Calculated properties

## InGaZnO4 in the amorphous state, O atom (neighbours Ga at 1.86 Å (which has 4 O), Zn at 1.99 Å (4 O), In at 2.14 Å (6 O); 2.71 Å from the defect) at an O vacancy (charge 0; the missing O was bonded to 3 In and 1 Zn; nearest metals In at 1.5 Å, In at 2.0 Å, In at 2.4 Å, Zn at 2.5 Å and Zn at 3.1 Å), convolved with a 1 eV broadening function, energies calibrated on the observed peak of ZnO
LAK with a full core hole on r2SCAN geometries results
remark: not checked against measurements; a learned potential made the glass
peak absorption cross section at the oxygen K edge (1st peak out of 2): 1.08 Mb
cross section at the 2nd of 2 maxima in the O K-edge NEXAFS: 0.65 Mb